amorphous Ga-Zn oxide (Ga:Zn = 2:1), Ga atom (bonded to 5 O; 2.52 Å from the defect) at an O vacancy (charge +2; the missing O was bonded to 2 Ga and 1 Zn; nearest metals Zn at 2.4 Å, Ga at 2.5 Å, Ga at 2.8 Å, Ga at 2.9 Å and Zn at 3.3 Å); LAK on r2SCAN geometries (remark: such values missed their lab check; a learned potential made the glass); C_Q (e²qQ/h) of ⁷¹Ga: 24.5 MHz
cubic BN, defect pair of a substitutional Si impurity at the B site and a substitutional Mg impurity at the B site, charge +1, spin 1/2, about Cs symmetry, nucleus: N with 3 B at 1.53 to 1.54 Å and 1 Mg at 1.84 Å, with the most spin; hybrid DFT (HSE06); smallest-magnitude principal value of the ¹⁴N hyperfine tensor: 1.59 MHz; principal component of A(¹⁴N) with the second-largest magnitude: 1.62 MHz; ¹⁴N hyperfine A-tensor eigenvalue with the largest absolute value: 83.3 MHz; core contribution to A_iso(¹⁴N): -27.2 MHz
diamond cubic Si, defect pair of an interstitial C atom and substitutional Au, N↑ − N↓ equivalent to 0 μB at q = -1 and 1 μB at q = -2; hybrid DFT (HSE06) (remark: the same atoms are lower as another defect; the spin is unsure; may be a broken-symmetry spin state); (−/2−) charge transition level above the VBM: 1.05 eV; (−/2−) charge transition level below the CBM: 0.09 eV
gaseous Te(OH)(OMe), name: hydroxo(methoxo)tellurium; G0W0@ωB97X-D3(BJ)//ωB97X-D3(BJ); binding energy of occupied level 1, counted from the highest, with levels of like energy grouped: 8.3 eV